HSE06 hybrid DFT predicts that Si-on-Ga substitution close to the Al₂O₃/GaN(0001) heterointerface (0.9 Å into the GaN from interface 1, the Ga face, (0001), of GaN against Al2O3) (remark: one site in one model; one charge is only metastable; this method missed its lab check) has a Fermi level position above the GaN VBM where the stable charge state changes between +1 and -1 of 4.00 eV.
TASK predicts that an N vacancy near the interface of SiO2 on the polar faces of GaN (5.9 Å into the GaN from interface 2, the N face, (000-1), of GaN against SiO2) (remark: one site in one model; a metastable level in HSE06; an unsure charge correction; the same calculation in HSE06 missed its lab check) has a Fermi level position above the GaN VBM where the stable charge state changes between +3 and +2 of 0.33 eV.
HISS predicts that H_i near the interface of Al₀.₅Ga₀.₅N grown pseudomorphically on GaN(0001) (2.4 Å into the Al0.5Ga0.5N from interface 1, the Ga face, (0001), of GaN against Al0.5Ga0.5N, bonded to 1 N at charge +1, bonded to 1 Al + 2 Ga at charge -1) (remark: one site in one model; a metastable level in HSE06; the same calculation in HSE06 missed its lab check) has a Fermi level position above the GaN VBM where the stable charge state changes between 0 and -1 of 2.25 eV.
HSE06 hybrid DFT predicts that Ga-vacancy defect near the interface of a pseudomorphically strained Al₀.₂₅Ga₀.₇₅N epilayer on GaN(0001) (1.0 Å into the Al0.25Ga0.75N from interface 2, the N face, (000-1), of GaN against Al0.25Ga0.75N, at a site bonded to 4 N) (remark: one site in one model; the defect moves or rebonds away from this site; not converged with the cell's size; this method missed its lab check) has a Fermi level position above the GaN VBM where the stable charge state changes between +4 and +3 of 0.02 eV, an E_CBM(GaN) − ε(+4/+3) of 3.19 eV, a Fermi level position above the Al₀.₂₅Ga₀.₇₅N VBM where the stable charge state changes between +4 and +3 of 0.24 eV, an E_CBM(Al₀.₂₅Ga₀.₇₅N) − ε(+4/+3) of 3.47 eV, a Fermi level position above the GaN VBM where the stable charge state changes between +3 and 0 of 0.76 eV and an E_CBM(GaN) − ε(+3/0) of 2.45 eV.
TASK predicts that an N vacancy with added O near the interface of HfO2 on GaN(0001) (1.5 Å into the GaN from interface 1, the Ga face, (0001), of GaN against HfO2) (remark: one site in one model; its depth differs with its charge; the same calculation in HSE06 missed its lab check) has a Fermi level position above the GaN VBM where the stable charge state changes between +1 and -1 of 2.81 eV.
HSE06 hybrid DFT gives interstitial H near the interface of Si₃N₄ on the polar faces of GaN (4.9 Å into the GaN from interface 2, the N face, (000-1), of GaN against Si3N4, bonded to 1 N at charge +1, bonded to 3 Ga at charge -1) (remark: one site in one model; a metastable level; this method missed its lab check) a Fermi level position above the GaN VBM where the stable charge state changes between 0 and -1 of 2.01 eV, an E_CBM(GaN) − ε(0/-1) of 1.21 eV, a (0/-1) charge transition level above the VBM of amorphous Si₃N₄ of 1.75 eV and an E_CBM(a-Si₃N₄) − ε(0/-1) of 2.69 eV.
TASK gives V_O near the Al₂SiO₅/GaN(0001) interface (3.0 Å into the amorphous Al2SiO5 from interface 1, the Ga face, (0001), of GaN against Al2SiO5, at a site bonded to 1 Al + 1 Si) (remark: one site in one model; a metastable level in HSE06; includes a wider rearrangement of the stack; not converged with the cell's size; a lower structure may be missing; the same calculation in HSE06 missed its lab check) a Fermi level position above the GaN VBM where the stable charge state changes between +2 and +1 of 2.50 eV.